OFR2 predicts that a neutral Hf vacancy (8-fold site) in Hf3Rh4In in R-3m (32-atom cell, from the pure elements) (remark: doubtful: it includes the strain energy of another functional's geometry) has a formation energy of 2.96 eV.
DFT (r2SCAN) predicts that v(Cs)⁰ in ReCs₂FBr₅ in I4mm, no. 107 (relative to the pure elements, supercell of 36 atoms) (remark: not the ground state) has a formation energy of 4.71 eV.
DFT-PBEsol predicts that a neutral In vacancy (site 1 of 4) in In4P3Sb in P1 (32-atom cell, from the pure elements) has a formation energy of 1.99 eV.
MACE-MPA-0 (machine-learned potential) predicts that v(Cu)⁰ in GaCu₂Pt₉ in P4/mmm, no. 123 (relative to the pure elements, supercell of 48 atoms) has a formation energy of 1.23 eV.
DFT-PBEsol predicts that a neutral Se-on-S antisite (site 3 of 3) in Mg2Pb2S3Se in Pm (32-atom cell, from the pure elements) has a formation energy of 0.32 eV.
DFT (LDA) predicts that Fᵢ⁰ in Al₂ScN₃ in Cm, no. 8 (relative to the pure elements, supercell of 36 atoms) (remark: doubtful: it includes the strain energy of another functional's geometry) has a formation energy of -1.14 eV.
MACE-MPA-0 (machine-learned potential) predicts that v(Sc)⁰ (site 2 of 2) in Sc₂S₃ in C2/c, no. 15 (scandium-rich, 30 atoms/cell) has a formation energy of 7.13 eV.
SevenNet-0 (machine-learned potential) gives a neutral Mo vacancy (next to 6 N) in Ta2Mo2CN3 in P3m1 (32-atom cell, from the pure elements) a formation energy of 0.88 eV.
r²SCAN+D3(BJ)-ATM gives v(Cd)⁰ (site 1 of 2) in ZnCd₂Mg₃Se₆ in P3m1, no. 156 (relative to the pure elements, supercell of 48 atoms) (remark: doubtful: it includes the strain energy of another functional's geometry) a formation energy of 3.89 eV.
DFT-PBEsol gives a neutral Ge-on-Cu antisite (site 2 of 2) in La2Cu3Ge in Fmmm (36-atom cell, from the pure elements) a formation energy of -1.25 eV.
r²SCAN+rVV10 predicts that Sn(S)⁰ (site 1 of 3) in Sn₃GeS₃Se₅ in P3m1, no. 156 (relative to the pure elements, supercell of 48 atoms) has a formation energy of -0.12 eV.
hybrid DFT (HSE06) gives a neutral Ta vacancy (site 2 of 3) in Ta5NbC6 in P-3m1 (48-atom cell, from the pure elements) (remark: doubtful: it includes the strain energy of another functional's geometry) a formation energy of 4.56 eV.